Calculated properties

Q: What does DFT (r2SCAN) give for TaNb2MoGe8 (space group #6)?
A: The density of states within about 0.4 eV of the Fermi level is 0.436 states/eV per atom.